Calculated properties

[HSE] Ga3InAs2Sb2 [R3m], (11-20) plane strained biaxially by +1.5%: strain energy per atom = 5.066 meV per atom, average of the two in-plane principal stresses (tension taken as positive) = 1.934 GPa
[PET-MAD-S 1.6 (machine-learned potential)] AuCa2N [R3m]: bulk modulus K = 62 GPa
[GGA-PBEsol] Cd2Si2P3Sb [C2]: lowest zone-center optical phonon frequency (negative if imaginary) = 52.64 cm-1
[r²SCAN] NiCu2Y6Mg3 [Cmmm], (010) plane strained biaxially by +1%: DOS within ~0.4 eV of E_F = 0.702 states/eV per atom, strain energy per atom = 1.094 meV per atom, average of the two in-plane principal stresses (tension taken as positive) = 0.773 GPa
[r²SCAN] VNbN [P4/nmm]: DOS within ~0.2 eV of E_F = 0.479 states/eV per atom, ħω_p (directional average) = 5.375 eV, in-plane Drude plasma frequency = 6.187 eV, Drude ħω_p (c-axis component) = 3.181 eV, orientation-averaged ρλ product = 9.486 10⁻¹⁶ Ω m², ab-plane ρ × λ = 7.301 10⁻¹⁶ Ω m²
[HSE] InY2 [P63/mmc], +2.4% axial strain in the [1-100] direction: computed band gap = 0.00 eV
[PET-MAD-S 1.6 (machine-learned potential)] RhSrBaGe [R3m]: polycrystalline shear modulus in the Voigt-Reuss-Hill approximation = 7.56 GPa, Hill Young's modulus E_H = 20.46 GPa, C11 = 58.95 GPa, C12 = 29.52 GPa, C13 = 7.25 GPa, C33 = 27.91 GPa
[GGA-PBEsol] In3GaPSb3 [Pm]: cell volume per atom = 30.7 Å³ per atom
[MS-B86bl] AlNi7 [I4/mmm], (100) plane strained biaxially by +0.75%: net spin moment = 0.45 Bohr magnetons per atom
[GGA-PBEsol] In2VF4 [I4/mmm] (remark: without LO-TO splitting): highest phonon wavenumber at q = 0 (without LO–TO splitting) = 522 cm-1
[r²SCAN] GaRuV [I4mm]: cell volume per atom = 13.5 Å³ per atom
[PET-OMAD-S (machine-learned potential)] Sn3Se4 [C2/m]: polycrystalline shear modulus in the Voigt-Reuss-Hill approximation = 16.31 GPa, Hill Young's modulus E_H = 43.06 GPa, VRH Poisson's ratio = 0.320, polycrystalline longitudinal elastic wave velocity v_l = 3.238 km/s, shear sound speed (polycrystalline) = 1.667 km/s, Debye temperature from elastic constants = 184.9 K